Computed values

| Crystal | Symmetry | Case | Functional | Remark | Result |
|---|---|---|---|---|---|
| trigonal Hf1 O6 Ti2 | #164 | constrained to the HfZr2O6 lattice | PBEsol | doubtful | mean electron mass 1.76 electron masses |
| tetragonal Cs1 F13 P4 | #82 | - | HSE06@PBE | - | theoretical band gap 6.2 eV |
| orthorhombic Hf1 Nb3 O8 | #65 | - | PBE | - | density of states within about 0.4 eV of the Fermi level 0.547 states/eV per atom |
| tetragonal Cd2 Te3 Zn1 | #119 | - | PW91 | - | theoretical smallest direct gap 0.656 eV |